{"compound": "zinc-blende cadmium selenide", "space_group": "F-43m, No. 216", "system": "+1.5% biaxial strain in the (111) plane", "method": "hybrid DFT (HSE06)", "calculated Eg^dir [eV]": 1.385, "experiment": "unstrained CdSe (zincblende, F-43m): band gap 1.7 eV (300 K)"}
{"compound": "ZrTiP2O", "space_group": "C2/m", "method": "DFT (PBEsol)", "remark": "without LO-TO splitting", "highest optical phonon frequency at Γ [cm-1]": 604}
{"compound": "KCuH2", "space_group": "C2/m, No. 12", "system": "+1% uniaxial strain along [001]", "method": "DFT (PBEsol)", "lattice parameter along the a axis [Å]": 11.07, "cell parameter along the b axis [Å]": 4.616, "c-axis length [Å]": 5.663, "volumetric mass density [g/cc]": 2.788, "mean nearest-neighbour (NN) spacing [Å]": 1.986, "shortest H–neighbor distance in the first coordination shell [Å]": 1.696}
{"compound": "KBaTi2O6", "space_group": "Fm-3m, No. 225", "method": "hybrid DFT (HSE06)", "remark": "without LO-TO splitting", "highest optical phonon frequency at Γ [cm-1]": 772}
{"compound": "ordered LiAlSe1.5Te0.5", "space_group": "C2, No. 5", "method": "DFT (PBEsol)", "remark": "without LO-TO splitting", "highest optical phonon frequency at Γ [cm-1]": 371}
{"compound": "Sc2AgGa3", "space_group": "Pmm2", "system": "at 4 GPa", "method": "PET-OMat-S (machine-learned potential)", "lowest q = 0 optical phonon frequency ν_opt (minus sign if imaginary) [cm-1]": 73.55}
{"compound": "Y6AsPS4", "space_group": "C2/m, No. 12", "method": "DFT (PBEsol)", "polycrystalline longitudinal elastic wave velocity vl [km s⁻¹]": 5.874, "vt (polycrystal) [km s⁻¹]": 3.383, "Debye characteristic temperature from elastic data [K]": 404.1}
{"compound": "CsVOBr4", "space_group": "C2, No. 5", "method": "DFT (PBEsol)", "remark": "doubtful", "electron band mass [m_e]": 2.29}
{"compound": "HfV2O4", "space_group": "Imma, No. 74", "method": "DFT (PBEsol)", "lowest q = 0 optical phonon frequency ν_opt (minus sign if imaginary) [cm-1]": -120.2}
{"compound": "Ti2TaMo3", "space_group": "P4mm, No. 99", "method": "EAM (force field)", "cell volume per atom [A^3/atom]": 16.5}
{"compound": "chalcopyrite-type zinc silicon phosphide", "system": "+0.5% biaxial strain in the (001) plane", "method": "hybrid DFT (HSE06)", "calculated band gap [eV]": 1.95, "experiment": "unstrained ZnSiP2 (chalcopyrite, I-42d): band gap 2.07 eV (298 K, pseudodirect, possibly indirect)"}
{"compound": "RbCa3ZnPAs2", "space_group": "Pmm2, No. 25", "method": "DFT (PBEsol)", "calculated Eg^dir [eV]": 0.244}
{"compound": "SrRh2B2N", "space_group": "I4/mmm", "system": "at 2.5 GPa", "method": "DFT (PBEsol)", "lowest q = 0 optical phonon frequency ν_opt (minus sign if imaginary) [cm-1]": 130.3}
{"compound": "BaHN", "space_group": "Pnma", "method": "DFT (r2SCAN)", "remark": "doubtful", "hole conductivity effective mass (directional harmonic mean) [m_e]": 0.822}
{"compound": "Cs2TeCl4I2", "space_group": "I4/mmm", "system": "at 4.5 GPa", "method": "DFT (PBEsol)", "static dielectric constant ε0": 9.6}
{"compound": "orthorhombic mercuric oxide", "system": "+2% biaxial strain in the (001) plane, other dimensions held", "method": "r2SCAN+D3(BJ)", "remark": "doubtful: two programs disagree under rVV10", "E(ε) − E(0) [meV atom⁻¹]": 4.935}